With HSE, we obtain for Be(Al)-Si(Al) in w-aluminium nitride (charge +1, spin 1/2, about Cs symmetry, nucleus: Al with 4 N at 1.87 to 1.90 Å, 1.89 Å from the atom with the most spin, mean of 2 alike) a quadrupole coupling eQVzz/h of ²⁷Al of 4.92 MHz, a field-gradient asymmetry η of 0.31, a net spin on the atom (in its Voronoi cell) of -0.002 electrons, a net s spin on the atom (in its PAW sphere) of -0.003 electrons, a net p spin on the atom (in its PAW sphere) of -0.005 electrons and a net d spin on the atom (in its PAW sphere) of 0.004 electrons.
With DD-PBE0 on HSE06 geometries, we obtain for C on O's site next to Ca on Al's site in α-Al2O3 (R-3c) (charge 0, spin 1/2, about C1 symmetry, nucleus: Al with 5 O at 1.85 to 1.99 Å and 1 C at 2.14 Å, 2.14 Å from the atom with the most spin) (remark: this charge is never the stable one) a quadrupole coupling eQVzz/h of ²⁷Al of -3.10 MHz and a net spin on the atom (in its Voronoi cell) of 0.047 electrons.